Calculated properties

crystal & space group & system & functional & remark & result \\
\hline
MoNb$_{11}$ & #12 & neutral Nb vacancy (site 4 of 5), supercell size: 36 atoms & DFT (PBEsol) & - & density of states within about 0.4 eV of the Fermi level 1.264 states/eV per atom \\
Bi$_{2}$Hf & #129 & - & HSE12s+SOC & - & computed band gap 0.00 eV \\
AlPdSrBa(11$\bar{2}$0) slab & #160 & 11.0-Å-thick slab & PET-OMat-S (machine-learned potential) & - & surface energy 0.42 J/m2 \\
TiAl3-type Pd$_{3}$Ta & - & substitutional Cd on the Ta site, 1/9 substitution & DFT (r2SCAN) & - & lattice constant a 3.913 Å; lattice constant c 7.974 Å; mean distance from the doped site to its 12 nearest neighbours 2.839 Å; change in volume per atom 0.552 % \\
orthorhombic yttrium nickelate perovskite(100) slab & - & 5.5-Å-thick slab & PET-OMat-S (machine-learned potential) & - & surface energy 1.21 J/m2 \\
TeSe2 & R-3m & - & r2SCAN+D3(BJ) & - & computed band gap 0.23 eV \\
Al$_{3}$GaIn$_{2}$P$_{6}$ & #5 & neutral P vacancy (next to 2 Al and 2 In), supercell size: 36 atoms & N12-SX & doubtful: a hybrid seldom loses a moment, so this one has probably kept a false state from its start & computed widest gap near the Fermi level 1.416 eV; computed gap between filled and empty levels 0.000 eV; net spin moment of the cell 0.000 μB; largest spin moment on one atom 0.000 μB \\
Al$_{2}$CoRh & #225 & neutral Rh vacancy, 32-atom supercell, elemental reference states & DFT (LDA) & doubtful: it includes the strain energy of another functional's geometry & formation energy 2.18 eV \\
ScOCl & - & sheet & hybrid DFT (HSE06) & - & ionization energy 9.32 eV \\
ordered Mg$_{0.25}$Cd$_{0.25}$Zn$_{0.5}$Te & #6 & substitutional As on the Te site (next to 1 Cd, 2 Mg and 1 Zn), 6.25% As doping & DFT (r2SCAN) & doubtful & net spin moment of the cell 0.500 μB; largest spin moment on one atom 0.101 μB \\
ordered CdS$_{0.4}$Se$_{0.6}$(100) slab & #5 & 18.9-Å-thick slab & sX-LDA & - & electron affinity 5.20 eV \\
SrAg2Al2 & I4/mmm & (100) surface, 8.7 Å film & r2SCAN+SOC & doubtful & density of states within about 0.2 eV of the Fermi level 0.600 states/eV per atom \\
UHf$_{3}$N$_{4}$ & #221 & - & DFT (PBEsol) & - & volume 12.0 Å³/atom \\
CuPd$_{2}$Ta & #123 & - & hybrid DFT (HSE06) & doubtful: it includes the strain energy of another functional's geometry & formation energy -0.34 eV/atom \\
NaCuZrTe3 & Pnma & (100) surface, 7.4 Å film & HISS & - & ionization energy 4.10 eV \\
HgRhPd$_{3}$La & #160 & - & BEEF-vdW & - & formation energy -0.51 eV/atom \\